First-principles data

We ran HSE06 on BaZnTeO5 (C2/c) and found that its clamped-ion dielectric permittivity ε(∞) is 3.54, its n is 1.88, its optical anisotropy Δn is 0.069, its sub-gap reflectivity R is 0.094 and its electronic polarisability is 12.6 Å³ per formula unit.
We ran HSE06 on RbZnBe3F9 (P-6c2) and found that its clamped-ion dielectric permittivity ε(∞) is 1.85, its n is 1.36, its optical anisotropy Δn is 0.007, its sub-gap reflectivity R is 0.023 and its electronic polarisability is 9.81 Å³ per formula unit.
We ran HSE06 on Ba4Zr3O10 (I4/mmm) and found that its clamped-ion dielectric permittivity ε(∞) is 4.09, its n is 2.02, its optical anisotropy Δn is 0.009, its sub-gap reflectivity R is 0.114 and its electronic polarisability is 32.4 Å³ per formula unit.
We ran r2SCAN on double perovskite Sr2TmSbO6 and found that its clamped-ion dielectric permittivity ε(∞) is 3.70, its ε_ion is 13.0, its n is 1.92, its optical anisotropy Δn is 0.009, its sub-gap reflectivity R is 0.100 and its electronic polarisability is 15.6 Å³ per formula unit.
When BaCdPF (P4/nmm) is calculated with r2SCAN, the clamped-ion dielectric permittivity ε(∞) is 6.47, the ε_ion is 10.5, the n is 2.54, the optical anisotropy Δn is 0.572, the sub-gap reflectivity R is 0.190 and the electronic polarisability is 13.9 Å³ per formula unit.
When (NH4)2NaRh(NO2)6 (Fm-3) is calculated with r2SCAN (remark: has imaginary modes), the clamped-ion dielectric permittivity ε(∞) is 3.00, the n is 1.73, the optical anisotropy Δn is 0.000, the sub-gap reflectivity R is 0.072, the electronic polarisability is 27.7 Å³ per formula unit and the wavenumber of the highest-lying longitudinal polar phonon is 3516 1/cm. In the lab, it shows a refractive index of 1.68.
We ran r2SCAN on chalcopyrite CuGaS2 and found that its clamped-ion dielectric permittivity ε(∞) is 7.43, its ε_ion is 2.33, its n is 2.73, its optical anisotropy Δn is 0.007, its sub-gap reflectivity R is 0.215 and its electronic polarisability is 12.1 Å³ per formula unit. In experiments on it, the electronic permittivity is 6.15 (298 K), the refractive index is 2.67 (chalcopyrite) and the size of the birefringence is 0.0057 (ne < no).
We ran r2SCAN and r2SCAN+rVV10 on AgInSnTe4 (I-4) and found that its clamped-ion dielectric permittivity ε(∞) is 10.6, its ε_ion is 2.73, its n is 3.26, its optical anisotropy Δn is 0.029, its sub-gap reflectivity R is 0.281 and its electronic polarisability is 43.4 Å³ per formula unit.